gas-phase reaction e + YCl → Y⁺ + Cl + 2e by ωB97M-V//ωB97X-D3(BJ) (remark: not checked against measurements; a ground state's spin is unsure; spin-contaminated) -> thermochemical threshold energy at 0 K 11.39 eV
gas-phase dissociative electron attachment e⁻ + ZrCl2(OEt) → ZrCl(OEt) + Cl⁻ by B2GP-PLYP-D3(BJ)//ωB97X-D3(BJ) (remark: not checked against measurements; a ground state's spin is unsure) -> thermochemical threshold energy at 0 K 1.91 eV
the gas-phase dissociative ionization e⁻ + ReOBr → ReBr⁺ + O + 2 e⁻ by B2GP-PLYP-D3(BJ)//ωB97X-D3(BJ) (remark: not checked against measurements; includes a large, rough spin-orbit shift) -> thermochemical threshold energy at 0 K 14.60 eV
gas-phase dissociative ionization e⁻ + AlMe2(OCH2CF3) → AlMe2 + OCH2CF3⁺ (rearranged) + 2 e⁻ by PBE0-D3(BJ)//ωB97X-D3(BJ) (remark: not checked against measurements) -> thermochemical threshold energy at 0 K 12.85 eV
gas-phase dissociative ionization e⁻ + AlMe2(CH2SiMe3) → AlMe2 + CH2SiMe3⁺ (rearranged) + 2 e⁻ by PBE0-D3(BJ)//ωB97X-D3(BJ) (remark: not checked against measurements) -> thermochemical threshold energy at 0 K 9.85 eV
gas-phase dissociative electron attachment e⁻ + SiH(OEt)2 → Si(OEt)2 + H⁻ by PBE0-D3(BJ)//ωB97X-D3(BJ) (remark: not checked against measurements) -> thermochemical threshold energy at 0 K 1.20 eV
the gas-phase dissociative ionization e⁻ + AuCl(PH3) → Au(PH3) + Cl⁺ + 2 e⁻ by r2SCAN-D4//ωB97X-D3(BJ) (remark: not checked against measurements) -> thermochemical threshold energy at 0 K 17.50 eV
gas-phase ion-pair formation e⁻ + GaH3(NMe3) → GaH3⁻ + NMe3⁺ + e⁻ by PBE0-D3(BJ)//ωB97X-D3(BJ) (remark: not checked against measurements) -> thermochemical threshold energy at 0 K 8.25 eV
electron-impact fragmentation of Ti(NCO)4 gas into the positive ion Ti(NCO)3⁺ and the negative ion NCO⁻ by r2SCAN-D4//ωB97X-D3(BJ) (remark: not checked against measurements) -> thermochemical threshold energy at 0 K 8.93 eV
gas-phase dissociative electron attachment e⁻ + Hguan → (CH3)2NC(NH)NCH(CH3)2⁻ + iPr, parent molecule: N,N'-diisopropyl-N'',N''-dimethylguanidine by B2GP-PLYP-D3(BJ)//ωB97X-D3(BJ) (remark: not checked against measurements) -> thermochemical threshold energy at 0 K 1.21 eV
H atom elimination from HfH2F2 upon gas-phase electron capture to leave the HfHF2⁻ anion by B2GP-PLYP-D3(BJ)//ωB97X-D3(BJ) (remark: not checked against measurements) -> thermochemical threshold energy at 0 K 2.48 eV
the gas-phase dissociative electron attachment e⁻ + (CF3CO)2O → CF3CO2 + CF3CO⁻, parent molecule: trifluoroacetic anhydride by B2GP-PLYP-D3(BJ)//ωB97X-D3(BJ) (remark: not checked against measurements) -> thermochemical threshold energy at 0 K 2.30 eV
gas-phase dissociative ionization e⁻ + MgEtCl → MgEt + Cl⁺ + 2 e⁻ by r2SCAN-D4//ωB97X-D3(BJ) (remark: not checked against measurements) -> thermochemical threshold energy at 0 K 17.83 eV
formation of the WCl2Br2⁺/Br⁻ ion pair in electron collisions with free WCl2Br3 molecules by r2SCAN-D4//ωB97X-D3(BJ) (remark: not checked against measurements) -> thermochemical threshold energy at 0 K 6.71 eV
the gas-phase dissociative ionization e⁻ + HfF4(OH2) → HfF3(OH2)⁺ + F + 2 e⁻ by PBE0-D3(BJ)//ωB97X-D3(BJ) (remark: not checked against measurements) -> thermochemical threshold energy at 0 K 12.97 eV
the gas-phase dissociative electron attachment e⁻ + Co(CO)(NO)(CNMe) → Co(CO)(CNMe) + NO⁻, CNMe: methyl isocyanide by B2GP-PLYP-D3(BJ)//ωB97X-D3(BJ) (remark: not checked against measurements; the double hybrid and the other functionals disagree; spin-contaminated) -> thermochemical threshold energy at 0 K 0.55 eV